DFT (PBEsol) run on Hg4SSe3 (P-4m2) finished: incompressibility = 53 GPa
MACE-MPA-0+D3(BJ) (machine-learned potential) run on AgSr2LiO4 (P4/mmm) finished: incompressibility = 86 GPa
Stillinger-Weber (force field) run on Cd6S2Se3Te (P3m1) finished: incompressibility = 53 GPa
DFT (PBEsol) run on Ir4ZrMg3 (Im-3m) finished: incompressibility = 176 GPa
PET-OMat-S (machine-learned potential) run on In2Ga4N4SbP (Cm) finished: incompressibility = 89 GPa
DFT (PBEsol) run on ZrHfP2S2 (Imm2) finished: incompressibility = 128 GPa
DFT (PBEsol) run on Al2Cu3Y (Cmmm) finished: incompressibility = 115 GPa
MACE-MPA-0 (machine-learned potential) run on Cu2MgBaSi2 (P-3m1) finished: incompressibility = 62 GPa